Formula  Case  Functional  Remark  Molecular adsorption energy (negative if bound) [eV]
amorphous SiO2 surface bearing 4.1 OH groups per nm²  bis(hexafluoroacetylacetonato)copper adsorbed on a full inhibitor layer of (dimethylamino)trimethylsilane (bound by SiMe3(NMe2) + H* → SiC3H9* + C2H7N; 2.8 per nm²), 1.45 nm² surface unit cell  HSE06-D3(BJ)//r²SCAN+rVV10  not checked against measurements; crowded by its periodic images; one patch of a glass that a learned potential made; the slab has a lower form  -0.75
clean Cu(111)  RuO4 adsorbed on a full inhibitor layer of octylphosphonic acid (bound by OctPO3H2 → PC8H18O3* + ½ H2; 5.4 per nm²), less one molecule per cell,, 1.48 nm² surface unit cell  r²SCAN+rVV10  not checked against measurements; it binds more strongly between the inhibitors; the reference layer relaxed to a lower form  -0.61
clean Mo(110)  Si(NCO)4 adsorbed on a full inhibitor layer of (dimethylamino)trimethylsilane (bound by SiMe3(NMe2) → SiC5H14N* + ½ H2; 2.0 per nm²), 1.54 nm² surface unit cell  optB88-vdW//r²SCAN+rVV10  not checked against measurements; it binds more strongly between the inhibitors  -0.75
clean amorphous HfO2  MoO2Cl2 adsorbed on a full inhibitor layer of aniline (bound by aniline → C6H6N* + H*; 1.7 per nm²), 1.19 nm² surface unit cell  optB88-vdW//r²SCAN+rVV10  not checked against measurements; one patch of a glass that a learned potential made  -1.52
clean Pt(111)  tricarbonyl(trimethylenemethane)ruthenium adsorbed on a full inhibitor layer of butylphosphonic acid (bound by BuPO3H2 → PC4H10O3* + ½ H2; 4.8 per nm²), less one molecule per cell,, 1.67 nm² surface unit cell  r²SCAN+rVV10  not checked against measurements; the reference layer relaxed to a lower form  -0.77
bare amorphous Al2O3  tricarbonyl(trimethylenemethane)ruthenium adsorbed on a full inhibitor layer of aniline (bound by aniline → C6H6N* + H*; 2.7 per nm²), less one molecule per cell,, 1.11 nm² cell  ωB97M-V//r²SCAN+rVV10  not checked against measurements; one patch of a glass that a learned potential made  -1.02
clean Ru(0001)  HfCl4 adsorbed on a full inhibitor layer of acetone (bound by acetone → C3H5O* + ½ H2; 4.4 per nm²), less one molecule per cell,, 1.57 nm² surface unit cell  optB88-vdW//r²SCAN+rVV10  not checked against measurements  -1.42
β-Si3N4(0001) with 6.0 OH and 6.0 NH per nm², carrying the product of O-H* + RuCpEt(CO)2 → O-Ru(C5H5)(CO)2* + C2H6  H2 adsorbed, 1.50 nm² surface unit cell  optB88-vdW//r²SCAN+rVV10  not checked against measurements; the slab has a lower form  -0.11
pristine (100) surface of TiN  Mo(CO)6 adsorbed on a full inhibitor layer of butylphosphonic acid (bound by BuPO3H2 → PC4H10O3* + ½ H2; 5.6 per nm²), 1.78 nm² surface unit cell  optB88-vdW//r²SCAN+rVV10  not checked against measurements  -0.42
clean W(110)  tris(tert-butoxy)(hydroxy)silane adsorbed on a full inhibitor layer of butanethiol (bound by BuSH → C4H9S* + ½ H2; 6.1 per nm²), less one molecule per cell,, 1.48 nm² surface unit cell  r²SCAN+rVV10  not checked against measurements; the reference layer relaxed to a lower form  -0.75
bare Ir(111)  MoF6 adsorbed, 1.02 nm² cell  optB88-vdW//r²SCAN+rVV10  not checked against measurements; the adsorbed molecule has a nearly broken bond  -0.45
amorphous WO3 with 4.1 OH per nm² (a model of tungsten's native oxide), carrying the product of Mo(C6H6)2 → Mo(C6H6)* + C6H6  H2 adsorbed, 1.46 nm² surface unit cell  optB88-vdW//r²SCAN+rVV10  not checked against measurements; one patch of a glass that a learned potential made; the precursor's own reaction is doubtful  -0.13